Calculated properties

| compound | symmetry | functional | result |
|---|---|---|---|
| CoFe<sub>5</sub>V<sub>6</sub> | Immm | r2SCAN | μ<sub>0M</sub> 0.12 T; spin polarisation at the Fermi level 23 % |
| CuLiO<sub>4</sub>Sb | Imma | r2SCAN | μ<sub>0M</sub> 0.15 T |
| HfSc<sub>4</sub>Y | Amm2 | r2SCAN | μ<sub>0M</sub> 0.14 T; spin polarisation at the Fermi level -5 % |
| Ba5Ca | C2/m | r2SCAN | μ<sub>0M</sub> 0.003 T; spin polarisation at the Fermi level 26 % |
| Sc2ZrCo3 | P-3m1 | r2SCAN | μ<sub>0M</sub> 0.17 T; spin polarisation at the Fermi level 47 % |
| Co<sub>2</sub>La<sub>5</sub>Te | I4/mcm | r2SCAN | μ<sub>0M</sub> 0.011 T; spin polarisation at the Fermi level -10 % |
| MnCrTi3(PO4)6 | P1 | r²SCAN+U | μ<sub>0M</sub> 0.19 T |
| H<sub>6</sub>LiMn<sub>3</sub>O<sub>24</sub>Se<sub>8</sub> | R-3 | r²SCAN+U | μ<sub>0M</sub> 0.26 T |
| Br<sub>6</sub>CeNaSr | P-31c | r²SCAN+U | μ<sub>0M</sub> 0.036 T |
| Ba<sub>6</sub>MgSr<sub>5</sub> | Immm | r2SCAN | μ<sub>0M</sub> 0.007 T; spin polarisation at the Fermi level -2 % |
| C<sub>8</sub>H<sub>4</sub>Cl<sub>2</sub>CuN<sub>2</sub>S<sub>4</sub> | C2/m | r²SCAN+rVV10 | μ<sub>0M</sub> 0.040 T; spin polarisation at the Fermi level -63 % |
| ScVSi | P4/nmm | r2SCAN | μ<sub>0M</sub> 0.14 T; spin polarisation at the Fermi level 27 % |